DFT results

Crystal  Space group  System  Functional  Result
monoclinic HfO2  P21/c  -2% biaxial strain in the (001) plane  PET-OMat-S (machine-learned potential)  E(ε) − E(0) 12.08 meV per atom; average in-plane stress (σxx + σyy)/2 (tensile > 0) -8.209 GPa
monoclinic Sn2Cu3Ag3  Pm  +1% [001] uniaxial strain  PET-MAD-S 1.6 (machine-learned potential)  E(ε) − E(0) 0.339 meV per atom; stress along the uniaxial loading direction (positive for tension) 0.640 GPa